formula; space group; case; theory; remark; result
ScVO3; R3c; -; GGA-PBEsol; -; volume 10.5 A^3/atom
rhombohedral Rh3InSrBaO8; R3m; -; LDA; doubtful: it includes the strain energy of another functional's geometry; energy of mixing ΔE_mix (reference states: Sr2InRh3O8 and Ba2InRh3O8, both in space group R3m) 11.13 meV/atom
tetragonal Ca4S3Se; P4/mmm; under 0.5 GPa; PET-MAD-S 1.6 (machine-learned potential); -; volume 23.8 A^3/atom
orthorhombic MnLaSi3; Fmm2; -; GGA-PBEsol; doubtful: it relaxed to a cell whose proportions differ from the given one's by over 8%; electronic density of states near the Fermi level (within about 0.4 eV) 0.682 states/eV per atom